DFT results

CoNiSi₄ [I4₁/amd], (110) surface, 3.8 Å film; PBE; electron work function 4.64 eV